HSE06 predicts that interstitial N in monoclinic ZrO2 (P21/c) (charge +2, spin 1/2, about C1 symmetry, nucleus: Zr with 7 O at 2.03 to 2.28 Å, 2.96 Å from the atom with the most spin) (remark: the isotropic part lacks core polarization) has a ⁹¹Zr anisotropic hyperfine coupling constant b (A∥ = a + 2b) of -1.89 MHz.
PBEsol on HSE06 geometries predicts that an antimony-on-hafnium substitution in ordered Hf0.5Zr0.5O2 (#7) (polar orthorhombic phase, Hf and Zr in alternate (001) planes, charge -2, spin 1/2, about C1 symmetry, nucleus: Zr with 7 O at 2.08 to 2.29 Å, 3.33 Å from the atom with the most spin) (remark: hardly checked against measurements for such a metal; this charge is never the stable one; a lower, rearranged state exists; the orbital term is left out, and may be large; the isotropic part lacks core polarization) has a ⁹¹Zr anisotropic hyperfine coupling constant b (A∥ = a + 2b) of -8.61 MHz.